Calculated properties

Au2MnIn (space group #10) | r²SCAN | Fermi-level DOS including spin-orbit effects: 0.32 per eV per atom
SrCa2Au4 (space group #71) | r²SCAN | Au–Au nearest-neighbor distance: 2.77 Å | closest Ca–Au contact distance: 3.07 Å | closest Sr–Au contact distance: 3.31 Å
MgPt4P6 (space group C2/c) | r²SCAN | Pt 5d contribution to N(E_F) in states per eV per Pt atom: 0.029 | P 3p contribution to N(E_F) in states per eV per P atom: 0.084
Ba3O2(AsO4) (space group Cmc21) | r2SCAN shifted to the HSE06 gap | long-wavelength limit of the optical refractive index n_∞: 2.09 | high-frequency dielectric constant ε_∞: 4.36 | birefringence in the long-wavelength limit: 0.857 | optical anisotropy Δn (589 nm): 1.012 | energy at which direct absorption first reaches 1 per micrometre: 1.22 eV | theoretical absorption edge offset above E_g: 0.07 eV